hexagonal ordered W0.5Mo0.5SeTe in P-6m2 by LDA -> direction-averaged hole mass mh (harmonic mean) 0.586 m₀
CdSrNF in R3m by PBEsol (remark: doubtful) -> direction-averaged hole mass mh (harmonic mean) 0.685 m₀